First-principles data

Within r2SCAN meta-GGA, the ($\mathrm{C_{Ge}}$ + $\mathrm{Va_{Ge}}$) complex in α-germanium (ground-state structure at each charge state q) (remark: the spin is unsure) is found to have a (0/−) charge transition level above the VBM of 0.04 eV, a pressure coefficient of the (0/-1) transition level relative to the valence band maximum of 0 meV/GPa and a pressure coefficient of the depth of the (0/-1) charge transition level below the conduction band edge of 47 meV/GPa.

The point defect $\mathrm{La_{Hf}}$ in hafnium zirconate (Pc) (M$_{tot}$ = 1 μ_B at q = 0, M$_{tot}$ = 0 μ_B at q = -1) was studied in DD-r2SCAN (remark: the same atoms are lower as another defect), where its (0/−) charge transition level above the VBM equals 1.11 eV and its (0/−) charge transition level below the CBM equals 5.22 eV.